Compound; Space group; Functional; Shear modulus [GPa]; E [GPa]; expt.
BaMn₂CmO₆; P4/mmm, No. 123; r2SCAN+U; 103; 259; -
SrAl₂H₂; P3̄m1, No. 164; DFT (r2SCAN); 40; 92; -
MgZr₆Sn; P6̄m2, No. 187; DFT (r2SCAN); 47; 122; -
Pt₈Zn; I4/mmm, No. 139; DFT (r2SCAN); 79; 214; -
As; R3̄m, No. 166; DFT (r2SCAN); 14; 33; As (α-As, R-3m): Young's modulus 22 GPa
Mn₃OF₅; C2/m, No. 12; DFT (r2SCAN); 34; 93; -
pyrite-type ZnSe₂; -; DFT (r2SCAN); 30; 79; -
MnFe₃Al₄; I4/mmm, No. 139; DFT (r2SCAN); 57; 147; -
Zn₃BeSe₄; P4̄3m, No. 215; r2SCAN+rVV10; 35; 89; -
4H-ZnS; P6₃mc, No. 186; r2SCAN+rVV10; 35; 92; ZnS (phase not stated): shear modulus 33 GPa (ceramic, 293 K, polycrystal average computed from measured single-crystal data), Young's modulus 75 GPa (CVD material)
Ag₂CdSiTe₄; I4̄2m, No. 121; DFT (r2SCAN); 15; 39; -
Sc₃Ni₄Ge₂Si₂; Immm, No. 71; DFT (r2SCAN); 96; 236; -
Pd2InTe; P-6m2; DFT-PBEsol; 29; 81; -
ordered AlSb₀.₇₅As₀.₂₅; P4̄3m, No. 215; r2SCAN+rVV10; 35; 87; -
Na3Cd11; Immm; r2SCAN+rVV10; 9; 25; -
NiOsO₄; Cmmm, No. 65; DFT (r2SCAN); 98; 252; -
Fe₅Co₄Ge; R3̄m, No. 166; DFT (r2SCAN); 113; 287; -
Ba₂As; R3̄m, No. 166; r2SCAN+rVV10; 7; 17; -
monoclinic BiCrO₃; -; DFT (r2SCAN); 82; 207; -
Na₃CuO₂; Ibam, No. 72; DFT (r2SCAN); 32; 81; -
Pt₃Te₂; R32, No. 155; r2SCAN+rVV10; 39; 106; -
Y₈P₃S₄; R3̄m, No. 166; DFT (r2SCAN); 57; 139; -
RhPt3Sb8; P2/m; r2SCAN+rVV10; 56; 146; -
Ta₅Mo₄Fe; P4/mmm, No. 123; DFT (r2SCAN); 82; 219; -